A neutral Pt vacancy defect (VPt) (next to 6 Ca and 3 Sn) in SnPtCa (P31m) (27 atoms/cell) was studied in DFT-LDA, where its DOS within ~0.4 eV of E_F equals 0.504 states/eV per atom. Re substituting for Mo in Ti2MoPd (P4/mmm) (1 in 8) was studied in HSE06 hybrid DFT, where its DOS within ~0.4 eV of E_F equals 0.477 states/eV per atom. Mo6SrPS7 (R-3) (dopants on mutually distant sites) was studied in HSE06 hybrid DFT, where its DOS within ~0.4 eV of E_F equals 0.317 states/eV per atom. Within HSE06 hybrid DFT, Ga replacing Ge (GaGe) (4-fold site) in Zn4CuCa2Ge3 (C222) (1/9 substitution) is found to have a DOS within ~0.4 eV of E_F of 0.242 states/eV per atom. Within DFT-LDA, a neutral Sc self-interstitial (Sc_i) in Ag3ScCa2 (P4/mmm) (24 atoms/cell) is found to have a DOS within ~0.4 eV of E_F of 0.775 states/eV per atom. A neutral Sb-on-Si antisite in Y6Si2SbTe3 (P-1) (36-atom cell) was studied in DFT (PBEsol), where its DOS within ~0.4 eV of E_F equals 0.274 states/eV per atom. GaRuV (I4mm) was studied in SCAN+rVV10, where its DOS within ~0.4 eV of E_F equals 0.585 states/eV per atom. Within DFT (PBEsol), O replacing C (OC) in Mo4TaCN4 (P3m1) (1/4 substitution) is found to have a DOS within ~0.4 eV of E_F of 0.437 states/eV per atom.